DFT results

Al2GaP3 in P3m1, Sn dopant on an Al site (site 2 of 2), 1/8 substitution; DFT (PBE); lattice parameter a 3.926 Å; c 9.574 Å; average distance from the impurity site to the 4 nearest atoms 2.559 Å; relative variation of the volume per atom 2.128 %
Ga4Te2SeS in P3m1; HSE06@PBE; calculated widest DOS gap near the Fermi level EF 0.616 eV; calculated ε(lowest unoccupied) − ε(highest occupied) 0.616 eV